DFT results

When the reaction [C6H13S]* + Hf(NMe2)4 → NMe2* + [C6H13S]Hf(NMe2)3 (Hf(NMe2)4 = tetrakis(dimethylamido)hafnium) at a full inhibitor layer of hexanethiol (bound by HexSH → C6H13S* + ½ H2; 5.7 per nm²), less one molecule per cell, on bare Ru(0001) slab (1.57 nm² of surface per supercell) is calculated with r²SCAN+rVV10 (remark: not checked against measurements; from a constrained structure, not a true saddle), the apparent barrier (transition state vs. separated reactants) is 3.86 eV and the reaction barrier from the adsorbed state is 4.56 eV.
When an O atom (neighbours Zn at 2.03 Å (which has 4 O), In at 2.18 Å (5 O), In at 2.19 Å (5 O), In at 2.21 Å (5 O); 2.37 Å from the defect) at an O vacancy holding two H (charge +1; as two H on metals; the missing O was bonded to 3 In and 1 Zn; nearest metals In at 2.0 Å, Zn at 2.1 Å, In at 2.3 Å, In at 2.5 Å and Zn at 3.6 Å) in amorphous In-Ga-Zn oxide (In:Ga:Zn = 2:1:2) is calculated with r2SCAN (remark: a learned potential made the glass; the structure isn't a minimum in HSE06; this form is never the stable one in HSE06), the s contribution to the local spin moment in the PAW sphere is 0.003 electrons and the p contribution to the atom's net spin in its projector augmented-wave (PAW) sphere is 0.076 electrons.
We ran r2SCAN on an O atom (bonded to 3 In and 1 Ga; 2.52 Å from the defect) at interstitial H (charge +1; as a hydroxyl; nearest metals In at 2.5 Å, Ga at 2.6 Å, In at 2.7 Å, In at 2.7 Å and In at 2.8 Å) in amorphous In-Ga-Zn oxide (In:Ga:Zn = 3:1:1) (remark: such values missed their lab check; a learned potential made the glass) and found that its NQCC C_Q for ¹⁷O is -3.06 MHz and its asymmetry ηQ of the quadrupole coupling tensor is 0.41.
We ran optB88-vdW//rev-vdW-DF2 on the reaction Mo(C6H6)2* → Mo(cyclo[CCHCHCHCHCH])(C6H6)* + H* on Si-terminated tetragonal MoSi2(112) (remark: this method puts whole depositions too far uphill) and found that its energy of reaction with all species adsorbed separately is -2.04 eV.